First-principles data

crystal	symmetry	case	method	conduction band minimum below the vacuum level [eV]
tetragonal BeHgSe2 (110) surface	No. 122	Se-terminated, with HgBe beneath, from the bulk band edges	DFT-HSE06	4.19
SnGe3O8	Immm	(011) surface, ending in 2 O over 2 Ge, from the bulk band edges	DFT-r2SCAN	6.38